First-principles data

With transition-state theory on optB88-vdW//r²SCAN+rVV10, we obtain for the reaction O-[C3H9Si]* + RuCpEt(CO)2 → O-Ru(C5H5)(CO)2* + [C3H9Si]Et (RuCpEt(CO)2 = dicarbonyl(cyclopentadienyl)(ethyl)ruthenium) at a full inhibitor layer of (dimethylamino)trimethylsilane (bound by SiMe3(NMe2) + H* → SiC3H9* + C2H7N; 2.8 per nm²) on non-crystalline SiO2 with 4.1 surface OH groups per square nanometer (lateral cell area 1.45 nm², under 10 Pa of gas) (remark: not checked against measurements; from a constrained structure, not a true saddle; one patch of a glass that a learned potential made; the slab has a lower form; with estimated vibrations) a log10 of the rate constant of the reaction from the adsorbed state in s⁻¹ (250 °C) of -25.3.